We ran GLLB-SC on zinc-blende AlAs [F-43m] (+1% biaxial strain in the (001) plane) and found that its harmonic average of the effective mass of holes over crystal directions is 0.273 m_e.